Simulation summary

crystal  space group  functional  magnetization M [Bohr magnetons per atom]
Cs2NiBr5  P4/mmm  r2SCAN meta-GGA  0.00